DFT results

| compound | space group | system | functional | result |
|---|---|---|---|---|
| rhombohedral ordered Mg₀.₅Zn₀.₅S | R3m | (0001) in-plane biaxial strain of -4.5%, no out-of-plane cell relaxation | PBEsol+D3(BJ) | E_strain 45.08 meV atom⁻¹; ⟨σ∥⟩ (tension positive) -8.532 GPa |
| Au2RuBr6 | R-3 | - | HSE06 hybrid DFT | calculated electronic band gap 0.00 eV |